DFT results

Compound  Case  Theory  Remark  ⁶⁹Ga isotropic hyperfine coupling [MHz]  ⁶⁹Ga anisotropic hyperfine parameter b (A∥ = a + 2b) [MHz]
gallium nitride (GaN)  Mn$_\text{Ga}$-N$_\text{i}$, charge +1, spin 2, about Cs symmetry, nucleus: Ga with 4 N at 1.89 to 1.91 Å, 3.54 Å from the atom with the most spin  r²SCAN on HSE06 geometries  a state with opposed spins is lower; not HSE06's ground state; the isotropic part lacks core polarization; in a test radical the isotropic part was over 25% off the all-electron value  -11.9  -0.89
β-gallium oxide  Ag$_\text{Ga}$ center, charge +1, spin 1/2, on the Ga site with 6 O at a mean 2.00 Å, about C1 symmetry, nucleus: Ga with 6 O at 1.91 to 2.13 Å, 1.95 Å from the atom with the most spin  r²SCAN on HSE06 geometries  the isotropic part lacks core polarization; in a test radical the isotropic part was over 25% off the all-electron value  -43.1  0.65